Calculated properties

- interstitial O in amorphous Ga-Zn oxide (Ga:Zn = 2:1), at a site where it rests at charge 0 as a peroxide ion, with O bonded to Ga at 1.92 Å, Zn at 1.96 Å, and O bonded to Ga at 1.87 Å: DD-PBE0 (remark: a learned potential made the glass; not checked against measurements, and a related check on crystals missed; a single hole may be bound too weakly; one site in one model; a lower form of another sort isn't counted) effective correlation energy U -0.56 eV
- C on Si's site near the interface of nitrided SiO2 on 4H-SiC(11-20), 0.9 Å into the 4H-SiC from interface 2, at a site bonded to 1 C + 2 N + 1 O: TASK (remark: one site in one model; the same calculation in HSE06 missed its lab check) effective Hubbard correlation energy U of the defect at charge 0 3.28 eV, effective Hubbard correlation energy U of the defect at charge -1 0.48 eV